PuIr3B2 [P6/mmm], biaxially strained by +2.4% in the (0001) plane; LDA; net magnetization: 0.86 μ_B/atom